Calculations on Hf3TiIn2Al2 (I4mm, no. 107) with DFT (LDA) (remark: doubtful: it includes the strain energy of another functional's geometry) yield a mixing enthalpy with respect to P4/mmm Ti2InAl and P4/mmm Hf2InAl of 5.786 meV atom⁻¹.